Simulation summary

AlB2-type YB2 was studied in DFT-r2SCAN, where its DOS near E_F (about ±0.4 eV) equals 0.296 states/eV per atom.